Calculated properties

| crystal | symmetry | system | theory | remark | result |
|---|---|---|---|---|---|
| Mn substituting for Al at the coincidence interface of RuAl(110) with N-terminated TiN(111) | - | one solute atom per 1.64 nm², matched at 13:21 surface cells, rotated by 11.3°, TiN strained by 1.7% and -1.2% | RPBE | not checked against measurements; an idealized interface, with no sites tried inside the TiN | segregation energy at the most stable site, relative to a substitutional site in bulk RuAl (negative = favorable segregation) -0.02 eV |
| the reaction SiBrCl2* → SiCl2* + Br* on Sc/Si-terminated ScSi(010) (axes c < a < b) | - | - | harmonic transition-state theory on RPBE//rev-vdW-DF2 | - | log10(k_1/s⁻¹), forward step, T = 200 °C 11.8; log10(k_1/s⁻¹), forward step, T = 300 °C 11.9; log10(k_1/s⁻¹), forward step, T = 400 °C 12.0; log10 of the site-normalized backward rate constant in s⁻¹ at unit coverages, 300 °C 1.6 |
| non-crystalline In-Zn oxide of metal composition In:Zn = 2:1 | - | O atom (neighbours Zn at 2.01 Å (which has 4 O), In at 2.11 Å (5 O), In at 2.11 Å (6 O); 2.48 Å from the defect) at an O vacancy with one H 3.8 Å away (charge -1; as H on metal; the missing O was bonded to 3 In and 1 Zn; the metals nearest to the vacant site are Zn at 1.8 Å, In at 1.8 Å, In at 2.2 Å, Zn at 2.9 Å and In at 3.2 Å) | LAK on r²SCAN geometries | such values missed their lab check; a learned potential made the glass; it may ionize in a larger cell; metals trap two of the electrons, and in HSE06 such forms are almost never as stable as charge +1; the sign means little, as η is near 1 | oxygen-17 quadrupolar coupling C_Q -3.60 MHz; quadrupole asymmetry parameter η 0.93 |
| an N dangling bond (backed by two Si) near the interface of nitrided SiO2 on Si0.75Ge0.25(110) strained to Si | - | 0.3 Å into the amorphous SiO2 from interface 2, total charge 0, reaction: N-H + H′2 → N-H′ + HH′ | r2SCAN meta-GGA | one path at one site in one model; only H's modes are counted; the same calculation in HSE06 missed its lab check | ΔE_ZPE‡ (forward, H) -0.070 eV; change in forward barrier height due to zero-point energy, deuterated -0.049 eV; ZPE(transition state) − ZPE(final state) for hydrogen -0.072 eV; ZPE(transition state) − ZPE(final state) for deuterium -0.051 eV; ZPE(final state) − ZPE(initial state), H isotope 0.002 eV; ZPE correction to the reaction energy (D) 0.001 eV |
| HCN adsorbed on Pt(111) | - | - | RPBE//rev-vdW-DF2 | the same calculation in rev-vdW-DF2 missed its lab check | energy of adsorption (negative = exothermic) -0.47 eV; formation energy w.r.t. CH4(g) + NH3(g) + H2(g) 2.73 eV |
| rock-salt PbSe | Fm-3m | Al_i | DD-RSH-CAM + a hydrogenic model with r²SCAN's band mass | a lower state may be missing; spin-orbit coupling matters here, and is left out; this method missed its lab check | (+2/+3) charge transition level above the VBM 0.54 eV; (+2/+3) charge transition level below the CBM 0.00 eV; (+1/+2) charge transition level above the VBM 0.54 eV; (+1/+2) charge transition level below the CBM 0.00 eV; (0/+1) charge transition level above the VBM 0.54 eV; (0/+1) charge transition level below the CBM 0.00 eV |
| t-ZrO2:Ga (P42/nmc) with 6.25% Ga on the cation sublattice and 1.56% charge-compensating V_O on the O sublattice | - | polar-phase (001) in-plane lattice, ε_∥ = +1%, this phase in its lowest-energy epitaxial orientation, single quasirandom Zr30Ga2O63 supercell | r²SCAN+rVV10 | this method missed its lab check | film energy relative to the polar orthorhombic phase (Pca2_1) film 2.7 meV per formula unit |
| the gas-phase reaction Ru(cyclo[CHCHCHCHN])(EtCp) + Si(OH)3(Si(OH)3) → Ru(Si(OH)3)(EtCp) + Si(OH)3(cyclo[NCHCHCHCH]) | - | second reactant: a molecular model of an oxygen vacancy, which is an Si-Si bond; surface modeled: silica | ωB97X-D3(BJ) | the new group bends back onto the metal, which a surface may not allow | Ru-Si distance (new bond, first product) 2.30 Å; Mayer bond order of the first product's new ruthenium–silicon bond 0.97; Hirshfeld charge q(Ru) in the first product 0.23 e |
| gas-phase ligand exchange between WO2Cl2 and GeH4 to form WH(O)2Cl and GeH3Cl | - | - | transition-state theory with Eckart tunneling on PW6B95-D3(BJ)//ωB97X-D3(BJ) | not checked against measurements | base-10 logarithm of the limiting high-pressure rate constant k_∞ in cm³ molecule⁻¹ s⁻¹ at 100 °C -29.6; base-10 logarithm of the limiting high-pressure rate constant k_∞ in cm³ molecule⁻¹ s⁻¹ at 200 °C -26.1; base-10 logarithm of the limiting high-pressure rate constant k_∞ in cm³ molecule⁻¹ s⁻¹ at 300 °C -23.9; base-10 logarithm of the limiting high-pressure rate constant k_∞ in cm³ molecule⁻¹ s⁻¹ at 400 °C -22.3 |
| (001)Si/Si4O5N2 structure | - | N atom (bonded to 3 Si at 1.70 to 1.77 Å; 2.5 Å from the defect's centre; 0.4 Å into the amorphous Si4O5N2 from the interface) at an O vacancy with added NH (charge 0; 0.2 Å into the amorphous Si4O5N2 from the interface) in a stack | r²SCAN ΔSCF on HSE06 geometries | atoms' shifts narrowly missed their lab check; one small model of the interface | N 1s binding energy shift with respect to the same atom without the defect 0.20 eV |
| clean Si(001)-2x1 | - | reaction C (second layer) + Si (top layer) → C (top layer) + Si (second layer) (direct exchange between the top two layers; the two bonded atoms swap places directly, with no adatom or vacancy to help), 2.36 nm² surface cell | RPBE//r²SCAN+rVV10 | not checked against measurements; a bare dimer is flat rather than buckled in some state; the reference surface relaxed to a lower form | reaction energy (negative = exothermic) -0.33 eV |
| TaN (tantalum nitride) | P-62m | Zn_N | RPBE on r²SCAN geometries | not checked against measurements; may not be converged with the cell's size | defect formation energy of dissolved Zn, chemical potentials set by bulk Zn and N2 7.31 eV |
| a-In–Ga–Zn–O with cation ratio In:Ga:Zn = 2:3:1 | - | O atom (neighbours Ga at 1.87 Å (which has 4 O), Ga at 1.91 Å (3 O), In at 2.24 Å (6 O); 5.46 Å from the defect) at an O vacancy holding one H (charge 0; as H on metal; the missing O was bonded to 1 In, 2 Ga and 1 Zn; nearest metals Ga at 1.8 Å, Ga at 2.2 Å, In at 2.4 Å, Zn at 2.9 Å and Ga at 3.6 Å) | LAK on r²SCAN geometries | not checked against measurements; a learned potential made the glass; it may ionize in a larger cell; this form is never the stable one in HSE06 | ¹⁷O Fermi contact term -85.0 MHz; ¹⁷O HFC tensor principal value of least magnitude -77.0 MHz; principal value of A(¹⁷O) with the second-largest magnitude -77.0 MHz; largest-magnitude principal component of the oxygen-17 hyperfine interaction -101 MHz |
| luzonite Ga3AlAs4 | P-43m | Co on Al's site, an ordered alloy | r²SCAN with HSE06 band edges | this method missed its lab check | highest stable defect charge state 0.00 e; q_min (lowest stable charge state) -1 e |
| single Ca impurity in phosphosilicate glass at 1 P : 8 Si | - | charge state +2, E_F at midgap, averaged over the lowest-energy site of each cell | DD-PBE0 on r²SCAN geometries | not checked against measurements; the glass is a bond-switching model | E_sol vs. isolated Ca atom -5.30 eV |
| wurtzite ZnO | - | Ga_Zn-Va_Zn complex, total magnetization (μB): 2 for q = +1, 1 for q = 0 | HISS | such values missed their lab check | vertical emission energy for radiative electron capture at charge state +1 1.41 eV; optical ionization energy (vertical) for electron detrapping from charge 0 3.41 eV; E_abs for hole photoemission to the valence band from q = +1 (vertical) 2.05 eV |
| rutile GeO2 | P42/mnm | interstitial Pt, in the growth that favours it most, with chemical potentials relative to the elements of 0 eV for Pt | r²SCAN with HSE06 band edges | a lower state may be missing; an unsure finite-size correction; not checked against measurements | formation energy at the VBM for charge state +4 -0.39 eV; formation energy at the VBM for charge state +3 1.17 eV |
| a-In–Ga–Zn–O with cation ratio In:Ga:Zn = 1:3:2 | - | In atom (neighbours O at 2.12, 2.14, 2.20, 2.20, 2.21 and 2.25 Å; nearest metal In at 3.19 Å; 5.07 Å from the defect) at an O vacancy with one H 4.2 Å away (charge 0; as H on metal; the missing O was bonded to 2 In and 1 Ga; the metals nearest to the vacant site are Ga at 1.9 Å, Zn at 1.9 Å, Zn at 2.3 Å, In at 3.1 Å and Ga at 3.8 Å) | r2SCAN meta-GGA | not checked against measurements; a learned potential made the glass; this method's Ga and In couplings were 30 to 70% too small in two measured radicals; the isotropic part lacks core polarization; this form is never the stable one in HSE06 | isotropic hyperfine parameter a for In-115 86.3 MHz; principal value of A(¹¹⁵In) with the smallest magnitude 83.9 MHz; ¹¹⁵In hyperfine coupling tensor principal component (intermediate in magnitude) 84.0 MHz; largest-magnitude principal value of the ¹¹⁵In hyperfine tensor 91.2 MHz |
| reaction Pt(CH3)3(Cp)* → Pt(CH2)(CH3)2(Cp)* + H* on Si-terminated PtSi(011) (axes b < a < c) precovered with 3.8 CH3 per nm² | - | surface cell area 1.58 nm² | harmonic transition-state theory on r²SCAN+rVV10//rev-vdW-DF2 | the same calculation in rev-vdW-DF2 missed its lab check on clean surfaces' barriers; may be too fast, as any rise to the separated fragments isn't counted | log10(k_1/s⁻¹), forward step, T = 200 °C -8.7; log10(k_1/s⁻¹), forward step, T = 300 °C -4.7; log10(k_1/s⁻¹), forward step, T = 400 °C -1.9; decadic logarithm of the reactive sticking coefficient at 300 °C in the absence of blocking by the layer -8.0 |
| H-capped GaP(001)-2×2 | - | neutral Te atom on P's site, 1.18 nm² periodic cell with one H atom on every dimer | rev-vdW-DF2//r²SCAN+rVV10 | r2SCAN+rVV10 missed its lab check; the dopant has lost some of that site's bonds | segregation energy from the ninth atomic layer to the top atomic layer (a threefold site next to one anion) (negative if favourable) -1.58 eV |
| reaction Hhfac* → hfac* + H* on Al/Cu-terminated θ-CuAl2(101) | - | Hhfac: hexafluoroacetylacetone (enol), hfac: hexafluoroacetylacetonate | optB88-vdW//rev-vdW-DF2 | not checked against measurements; the surface itself rearranges | reaction energy E_rxn, non-interacting separate adsorbates -0.68 eV |
| cubic Y2O3 | - | Ge_Y-Zr_Y complex, global-minimum configuration found for each charge state | DD-r²SCAN | its two charges lie on unlike sites or axes; not checked against measurements | (-1/0) charge transition level above the VBM 5.48 eV; pressure dependence of the (0/-1) level above E_V, d(E_T − E_V)/dP 26 meV/GPa; shift per unit pressure of the (0/-1) trap depth measured from the conduction band edge, E_C − E_T 3 meV/GPa |
| anatase TiO2 | - | Al_Ti-N_O complex, charge +1, spin 1/2, about Cs symmetry, nucleus: O with 3 Ti at 1.92 to 1.99 Å, 3.68 Å from the atom with the most spin, mean of 2 alike | HSE06 hybrid DFT | - | isotropic hyperfine interaction with the oxygen-17 nucleus -2.11 MHz; A_dip(¹⁷O) (A∥ = A_iso + 2A_dip) -1.06 MHz; ¹⁷O quadrupolar coupling constant C_Q -1.21 MHz; η 0.78; spin density integrated over the atom's Voronoi cell 0.006 electrons; net p-electron spin within the atom's projector augmented-wave sphere 0.004 electrons |
| appearance of Cl⁺ from gaseous BCl2(NiPr2) under electron impact (co-products: BCl(NiPr2) + 2 e⁻) | - | - | B2GP-PLYP-D3(BJ)//ωB97X-D3(BJ) | not checked against measurements | thermochemical threshold at 0 K 17.87 eV |
| H3PO4-assisted Ge-Si hydrolysis step in aqueous etching of SiGe (modeled by the GeH(SiH3)(OH)-SiH3 cluster) | - | adduct-free direct pathway, 1 M etchant, 3 added explicit waters | ωB97M-V/SMD//B3LYP-D4 | this method missed its lab check | relative electronic energy of the product complex (separated reactants set to zero) -57.8 kJ/mol |
| protolytic elimination of HF from NbH2F3 + H2 to form NbH3F2 in the gas phase | - | - | transition-state theory with Eckart tunneling on PW6B95-D3(BJ)//ωB97X-D3(BJ) | the same calculation in ωB97M-V missed its lab check on rates | base-10 logarithm of the limiting high-pressure rate constant k_∞ in cm³ molecule⁻¹ s⁻¹ at 100 °C -29.4; base-10 logarithm of the limiting high-pressure rate constant k_∞ in cm³ molecule⁻¹ s⁻¹ at 200 °C -25.7; base-10 logarithm of the limiting high-pressure rate constant k_∞ in cm³ molecule⁻¹ s⁻¹ at 300 °C -23.3; base-10 logarithm of the limiting high-pressure rate constant k_∞ in cm³ molecule⁻¹ s⁻¹ at 400 °C -21.6 |
| Si-N bond scission by aqueous H3PO4 in Si(OH)3-NHSi(NH2)3 (a model cluster for Si3N4) | - | 3 added explicit waters, c(etchant) = 1 mol/L, along the associative path | ωB97M-V/C-PCM//B3LYP-D4 | this method missed its lab check; ωB97M-V's Si-N barriers are far below those from measured etch rates | activation free energy at 25 °C (largest rise from the reactants or any earlier minimum) 51.3 kJ/mol; log10 k (Eyring, per bond, k in s⁻¹, 25 °C, 1 M etchant) 3.8 |
| sapphire (Al2O3) | - | N_O-Zn_Al complex, charge +1, spin 1/2, about C1 symmetry, nucleus: Al with 5 O at 1.86 to 1.96 Å and 1 N at 2.03 Å, 2.03 Å from the atom with the most spin | HSE06 hybrid DFT | this charge is never the stable one; the isotropic part lacks core polarization | isotropic component of the aluminum-27 hyperfine interaction -20.1 MHz; ²⁷Al anisotropic hyperfine constant b (A∥ = a + 2b) 0.77 MHz |
| decomposition of surface-bound Ir(CH2CHCH2)(CO)3 to surface-bound Ir(CH2CCH2)(CO)3 and H on Ir(211) with 2.2 coadsorbed CH2CHCH2 per nm² | - | surface cell area 1.82 nm² | harmonic transition-state theory on RPBE//rev-vdW-DF2 | it may split as it lands; may be too fast, as any rise to the separated fragments isn't counted | log10(k_1/s⁻¹), forward step, T = 200 °C 4.2; log10(k_1/s⁻¹), forward step, T = 300 °C 5.5; log10(k_1/s⁻¹), forward step, T = 400 °C 6.5 |
| InP | P63mc | cleavage on the (10-10) plane, wurtzite structure, cut between atomic planes 2.41 Å apart, with In and P outermost on both sides | r2SCAN meta-GGA | on a k-mesh that may miss the band edges | calculated energy gap E_g with the separation across the cleavage plane rigidly increased by 0.15 Å 1.04 eV; calculated energy gap E_g with the separation across the cleavage plane rigidly increased by 0.3 Å 0.98 eV; calculated energy gap E_g with the separation across the cleavage plane rigidly increased by 0.45 Å 0.92 eV; calculated energy gap E_g with the separation across the cleavage plane rigidly increased by 0.6 Å 0.86 eV; calculated energy gap E_g with the separation across the cleavage plane rigidly increased by 0.8 Å 0.78 eV; calculated energy gap E_g with the separation across the cleavage plane rigidly increased by 1.05 Å 0.68 eV |
| CH3–Br bond-breaking step CH3Br* → CH3* + Br* on Al-terminated D023-ZrAl3(110) | - | - | harmonic transition-state theory on optB88-vdW//rev-vdW-DF2 | the same calculation in rev-vdW-DF2 missed its lab check on barriers | log10(k_1/s⁻¹), forward step, T = 200 °C 11.4; log10(k_1/s⁻¹), forward step, T = 300 °C 11.8; log10(k_1/s⁻¹), forward step, T = 400 °C 12.0; log10 of the site-normalized backward rate constant in s⁻¹ at unit coverages, 300 °C -6.2; reactive sticking coefficient at 300 °C (log10) -0.1 |
| BiSbTe3 | P2/m | Au_Bi, ordered alloy, chemical potentials referenced to the elemental phases | rev-vdW-DF2 with HSE06 band edges | an unsure finite-size correction; not checked against measurements | ΔH_f (E_F = E_VBM + E_g/2) 0.83 eV; preferred defect charge q with the electron chemical potential at mid-gap -2 e |